rev-vdW-DF2//r2SCAN+rVV10 run on wz-CoO(0001) with 5.7 bridging OH nm⁻², as a model of the native oxide on cobalt, reaction [C4H9S]* + HfCl4 → Cl* + [C4H9S]HfCl3 at a full inhibitor layer of butanethiol (bound by BuSH + OH* → C4H9S* + H2O; 5.7 per nm²), less one molecule per cell,, 1.40 nm² supercell (remark: not checked against measurements; this method nearly closes the oxide's gap) finished: energy of the separated products relative to the separated reactants = 1.26 eV
harmonic transition-state theory on rev-vdW-DF2 run on SiH3I_ads → SiH2I_ads + H_ads on silicon-terminated CoSi2(111) (remark: this method missed its lab check on barriers; the saddle is mainly another motion than the bond's breaking) finished: log10 of the rate constant of the forward reaction in s⁻¹ at 200 °C = 9.2, log10 of the rate constant of the forward reaction in s⁻¹ at 300 °C = 9.7, log10 of the rate constant of the forward reaction in s⁻¹ at 400 °C = 10.1, log10 kb (s⁻¹ per site, unit coverages) at 300 °C = 0.9, log10 of the reaction probability per gas-surface collision at 300 °C = -2.7
DFT-r2SCAN run on an O vacancy with added NH near the interface of amorphous HfO2 on amorphous InGaZn4O7, 0.6 Å into the amorphous InGaZn4O7 from interface 1 (remark: one site in one model; a metastable level in HSE06; the glass itself may hold the carrier; the passivant doesn't stay bonded at the defect; includes a wider rearrangement of the stack; the same calculation in HSE06 missed its lab check) finished: thermodynamic transition level ε(+4/+3) relative to the valence band maximum of amorphous InGaZn4O7 = 0.41 eV
TASK on r2SCAN+rVV10 geometries run on ferroelectric Pca2_1 Hf0.5Zr0.5O2(001) film sandwiched between Mo(110) electrodes under short-circuit conditions, single-domain ordered alloy film of 8 cation planes, atomically sharp contacts to bcc molybdenum strained to match it, P with respect to cubic fluorite, 1/2 additional oxygen per outermost cation at the upper contact, polarized toward the lower contact (remark: the same calculation in HSE06 missed its lab check) finished: φBn at the interface where P points from the electrode into the film = 1.73 eV, Φn (P pointing toward the interface) = 1.70 eV, hole SBH at the interface on the tail side of the polarization vector = 3.60 eV, hole injection barrier at the electrode to which the polarization points = 3.63 eV
PBE0-D3(BJ)//ωB97X-D3(BJ) run on gaseous SiH3(StBu), name: (tert-butanethiolato)silane (remark: not checked against measurements; the ion is at best metastable) finished: EA_adiab = -0.47 eV, vertical detachment energy (VDE) of the anion = 1.13 eV
transition-state theory on PBE0-D3(BJ) run on gas-phase reaction SnCl3(NHtBu) → SnCl3(NH2) + Me2C=CH2 (remark: not checked against measurements) finished: log10(k∞/s⁻¹) at 200 °C = -14.5, log10(k∞/s⁻¹) at 300 °C = -9.5, log10(k∞/s⁻¹) at 400 °C = -6.0
DFT-r2SCAN run on amorphous Ga-Zn mixed oxide with a molar Ga-to-Zn ratio of 1:5, Zn atom (bonded to 3 O; 3.83 Å from the defect) at an O vacancy (charge 0; the missing O was bonded to 4 Zn; nearest metals Zn at 1.6 Å, Zn at 1.7 Å, Zn at 1.7 Å, Zn at 1.9 Å and Zn at 3.7 Å) (remark: such values missed their lab check; a learned potential made the glass) finished: ⁶⁷Zn quadrupolar coupling constant C_Q = 58.7 MHz, electric-field-gradient (EFG) asymmetry η = 0.29
DFT-r2SCAN run on amorphous In-Ga-Zn oxide (In:Ga:Zn = 1:3:2), Ga atom (bonded to 4 O; 2.37 Å from the defect) at an O vacancy holding two H (charge +2; as one H on metal and a hydroxyl; the missing O was bonded to 2 In and 1 Ga; nearest metals Ga at 1.9 Å, In at 2.1 Å, In at 2.2 Å, Ga at 3.2 Å and Ga at 3.2 Å) (remark: such values missed their lab check; a learned potential made the glass) finished: ⁷¹Ga NMR quadrupolar coupling parameter C_Q = -19.4 MHz, electric-field-gradient (EFG) asymmetry η = 0.38